| Crystal | Symmetry | Functional | Remark | E_form [eV/atom] |
|---|---|---|---|---|
| Pt₃TeSSe₄ | Cm, #8 | DFT-LDA | doubtful: it includes the strain energy of another functional's geometry | -0.40 |